DFT results

Compound & System & Functional & Remark & Shortest N–H bond [Å] & N-H bond length (max) [Å] & Length of the N–Si bond [Å] & N–Zr(ads) bond length [Å] & d$_{min}$(H···N) as H-bond donor [Å] \\
\hline
amorphous Si$_{3}$N$_{4}$ slab terminated by NH$_{2}$ (4.3 nm⁻²) and NH (4.3 nm⁻²) & surface N atom (bonded to 2 H and Si, and to Zr of the adsorbate; donating 2 H bonds to N; 0.8 Å below the adsorbate-free surface's top heavy atom) beside intact adsorbed Zr(NMe2)4, coverage 0.86 per nm² & r2SCAN+rVV10 & one small patch, and a learned potential made the glass; the surface is metastable, as it has a lower form; partly dissociated, with a bond stretched by over 18%; a bond of the surface opens & 1.02 & 1.05 & 1.75 & 2.39 & 1.78 \\